First-principles data

r2SCAN with semicore states gives an O atom (bonded to 1 In, 1 Ga and 2 Zn at 1.91 to 2.17 Å) in InGaZnO$_4$ in a low-density amorphous state at 4.75 g/cm³ (non-defective cell, melt-quench realization 4) (remark: such values missed their lab check; a learned potential made the glass) a ¹⁷O quadrupole coupling constant (C_Q) of 3.29 MHz. LAK on r2SCAN geometries predicts that an O atom (bonded to 1 In, 2 Ga and 1 Zn; 2.78 Å from the defect) at an O vacancy (charge 0; the missing O was bonded to 2 Ga and 1 Zn; nearest metals Zn at 1.5 Å, Ga at 1.6 Å, Ga at 2.3 Å, Ga at 2.5 Å and Ga at 3.4 Å) in a-InGaZnO (In:Ga:Zn = 2:1:1) (remark: such values missed their lab check; a learned potential made the glass) has a ¹⁷O quadrupole coupling constant (C_Q) of -3.15 MHz. HSE06 on r2SCAN geometries gives an O atom (neighbours Zn at 1.98 Å (which has 4 O), In at 2.07 Å (4 O), Zn at 2.09 Å (4 O), Zn at 2.13 Å (4 O); 2.54 Å from the defect) at an O vacancy (charge +2; the missing O was bonded to 2 In and 2 Zn; nearest metals In at 2.5 Å, Zn at 2.6 Å, Zn at 2.6 Å, Zn at 2.6 Å and In at 2.7 Å) in a-InGaZnO (In:Ga:Zn = 5:1:6) (remark: such values missed their lab check; a learned potential made the glass) a ¹⁷O quadrupole coupling constant (C_Q) of -3.76 MHz and a quadrupole asymmetry parameter η of 0.48. LAK on r2SCAN geometries predicts that an O atom (bonded to 3 In; 3.61 Å from the defect) at an O vacancy (charge +2; the missing O was bonded to 4 In; nearest metals In at 2.3 Å, In at 2.3 Å, In at 2.3 Å, In at 2.5 Å and In at 3.3 Å) in amorphous InZnO_x (In/Zn = 1/1) (remark: such values missed their lab check; a learned potential made the glass; the structure isn't a minimum in HSE06; includes a lasting rearrangement of the glass) has a ¹⁷O quadrupole coupling constant (C_Q) of 3.81 MHz. r2SCAN with semicore states gives an O atom (bonded to 1 In, 1 Ga and 2 Zn at 1.89 to 2.14 Å) in amorphous In-Ga-Zn oxide (In:Ga:Zn = 3:1:2) (defect-free, quenched sample 5) (remark: such values missed their lab check; a learned potential made the glass) a ¹⁷O quadrupole coupling constant (C_Q) of 2.72 MHz. HSE06 on r2SCAN geometries predicts that an O atom (bonded to 4 Zn; 2.87 Å from the defect) (the higher in coupling of 2 such) at an O vacancy holding two H (charge +2; as one H on metal and a hydroxyl; the missing O was bonded to 2 Ga and 1 Zn; nearest metals Ga at 1.4 Å, Zn at 1.9 Å, Ga at 2.3 Å, Zn at 3.6 Å and Zn at 3.6 Å) in amorphous GaZnO_x (Ga/Zn = 1/5) (remark: such values missed their lab check; a learned potential made the glass; includes a lasting rearrangement of the glass) has a ¹⁷O quadrupole coupling constant (C_Q) of 1.72 MHz. DFT-r2SCAN gives an O atom (bonded to 4 Zn; 2.95 Å from the defect) at an O vacancy holding one H (charge +1; as H on metal; the missing O was bonded to 1 Ga and 3 Zn; nearest metals Ga at 1.7 Å, Zn at 1.9 Å, Zn at 2.5 Å, Zn at 2.6 Å and Zn at 3.2 Å) in amorphous In-Ga-Zn oxide (In:Ga:Zn = 1:1:4) (remark: such values missed their lab check; a learned potential made the glass; includes a lasting rearrangement of the glass) a ¹⁷O quadrupole coupling constant (C_Q) of -2.37 MHz and a quadrupole asymmetry parameter η of 0.73. HSE06 on r2SCAN geometries predicts that an O atom (bonded to 3 Zn; to 1 Ga and 2 Zn without the defect; 2.70 Å from the defect) at an O vacancy (charge +2; the missing O was bonded to 1 In, 1 Ga and 1 Zn; nearest metals In at 2.2 Å, Ga at 2.5 Å, Zn at 2.7 Å, Zn at 3.0 Å and Ga at 3.8 Å) in a-InGaZnO (In:Ga:Zn = 1:3:2) (remark: such values missed their lab check; a learned potential made the glass; includes a lasting rearrangement of the glass) has a ¹⁷O quadrupole coupling constant (C_Q) of 5.90 MHz. LAK on r2SCAN geometries gives an O atom (bonded to 1 In and 2 Zn; to 1 In, 1 Ga and 2 Zn without the defect; 3.90 Å from the defect) at an O vacancy (charge +2; the missing O was bonded to 2 In and 1 Zn; nearest metals In at 2.1 Å, In at 2.4 Å, Zn at 2.7 Å, Ga at 3.1 Å and Zn at 3.4 Å) in a-InGaZnO (In:Ga:Zn = 2:1:2) (remark: such values missed their lab check; a learned potential made the glass) a ¹⁷O quadrupole coupling constant (C_Q) of 2.96 MHz.